1. Co2N (dicobalt nitride) (Pnnm, #58): r2SCAN bulk modulus B0 197 GPa